How well do first-principles methods describe YFe2 (Fd-3m)?

Lattice constant a
- expt.: 7.36 Å
- expt.: 7.372 Å
- expt.: 7.356 Å (MgCu2 type)
- calculated, DFT (PBEsol): 7.119 Å

Net moment
- expt.: 0.97 μB (saturation moment per atom)
- expt.: 0.967 μB (saturation moment per atom, 0 K)
- calculated, DFT (PBE): 0.981 μB/atom
- calculated, MS-B86bl: 1.257 μB/atom
- calculated, HISS: 1.201 μB/atom
- calculated, PBEsol+SOC: 0.961 μB/atom
- calculated, r2SCAN meta-GGA: 1.238 μB/atom
- calculated, RPBE: 0.984 μB/atom
- calculated, vdW-DF2: 1.218 μB/atom
- calculated, r2SCAN+SOC: 1.211 μB/atom
- calculated, DFT (PBEsol): 0.961 μB/atom